With LAK on r²SCAN geometries, we obtain for an O atom (bonded to 2 In and 1 Zn; to 2 In, 1 Ga and 1 Zn without the defect; 3.53 Å from the defect) at an O vacancy holding two H (charge +2; as one H on metal and a hydroxyl; the missing O was bonded to 2 In and 2 Zn; nearest metals Zn at 1.9 Å, Zn at 2.0 Å, In at 2.3 Å, In at 2.7 Å and Ga at 3.5 Å) in low-density amorphous InGaZnO4 (5.24 g/cm³) (remark: such values missed their lab check; a learned potential made the glass) a nuclear quadrupole coupling constant C_Q of ¹⁷O of 4.42 MHz.